Simulation summary

DFT (LDA) gives In4NPAs2 [P-4m2, No. 115] a theoretical E_gap of 0.0 eV.
DFT (PBEsol) gives CoAu2In2 [P3m1, No. 156] a cell volume per atom of 19 A^3/atom.
DFT (r2SCAN) gives AuCo2Sn2 [Pmma, No. 51] a net spin moment of 0.2 Bohr magnetons per atom.
DFT (LDA) gives Pt2NiSi2 [P3m1, No. 156] a density of states within about 0.2 eV of the Fermi energy of 0.671 states/eV per atom.
HSE06+D3 gives BaIn2O4 [R-3m, No. 166] (shear strain of +3.6% between the [1-100] and [11-20] directions) an average distance from each atom to its closest neighbor of 2.109 Å, a shortest Ba–neighbor distance in the first coordination shell of 2.630 Å and a largest Ba–ligand distance in the first coordination shell of 2.631 Å.
hybrid DFT (HSE06) gives TaSi4C5 [P3m1, No. 156] (remark: doubtful: it includes the strain energy of another functional's geometry) a ΔEf of -0.1 eV per atom.
Stillinger-Weber (force field) gives ordered Cd0.5Zn0.5S0.75Se0.25 [R3m, No. 160] (remark: without LO-TO splitting) a highest optical phonon frequency at Γ of 431 cm-1.
PBE0 gives ordered Al2SiSe0.5S0.5 [C2, No. 5] a theoretical E_gap of 2.4 eV.
PET-MAD-S 1.6 (machine-learned potential) predicts that ordered Sn0.4375Ge0.4375Si0.125 [P3m1, No. 156] ((10-10) plane strained biaxially by -1%) has a cell volume per atom of 28 A^3/atom.
DFT (r2SCAN) predicts that ordered In0.5Al0.5Se0.25S0.75 [C2/m, No. 12] (ordered, space group C2/m, 60% unlike pairs) has a cell volume per atom of 26 A^3/atom.
PET-OMat-S (machine-learned potential) predicts that La4ScGa3O12 [P-1, No. 2] (lattice fixed to that of La4AlGa3O12) has a GH of 84.97 GPa, a Young's modulus (Voigt–Reuss–Hill average) of 222.3 GPa, a Poisson's ratio (Hill) of 0.308, a longitudinal wave velocity of the polycrystalline aggregate of 6.639 km s⁻¹, a polycrystalline shear wave velocity of 3.498 km s⁻¹ and a θD^el of 509.0 K.
DFT (r2SCAN) predicts that MgIn3 [Pm-3m, No. 221] has a cell volume per atom of 24 A^3/atom.